Computed values

compound & system & functional & energy of the S = 3/2 state relative to the S = 5/2 state [kJ mol⁻¹] & energy of the S = 1/2 state relative to the S = 5/2 state [kJ mol⁻¹] \\
\hline
gaseous Mn(hmds)2(thf)2 & from the P21/c crystal, 4 f.u. per primitive cell & r²SCAN on an unrelaxed geometry taken from a crystal & 178 & 237 \\